First-principles data

When PbMg2F6 in P-31m is calculated with HSE06, the computed minimum vertical gap between the valence and conduction bands is 6.75 eV and the computed energy gap including spin-orbit interaction is 6.10 eV.
We ran B3LYP on Ca7PbZn24O32 in P1 (no spin) and found that its volume per atom is 13.6 Å^3/atom.
We ran r2SCAN on a (331)-oriented surface of spinel MgRh2O4 and found that its surface energy σ is 2.05 J/m².
When Li2CoSnO4 in P2/m is calculated with HSE06, the formation energy per atom is -1.79 eV/atom.